Computed values

DFT-HSE06 gives a Gd-on-Cd substitution (Gd_{Cd}) in wurtzite CdS a d_min(Gd–S), q = +1 of 2.64 angstrom and a Δr(Gd) from the lattice site, q = +1 of 0.08 angstrom.